Computed values

crystal; case; theory; spontaneous polarisation along c, taken as half the switched charge [μC cm⁻²]; mean displacement of the anion sublattice relative to the cation sublattice [Å]; mean effective charge of an anion over its switching displacement [e]
wurtzite AlN with O on 6.25% of the anion sites and compensating vacancies on 2.08% of the cation sites; (0001) film at -1% biaxial strain, Al47N45O3 cell, uniform polarization reversal through the layered hexagonal structure; r²SCAN+rVV10; 135.6; 1.203; -2.87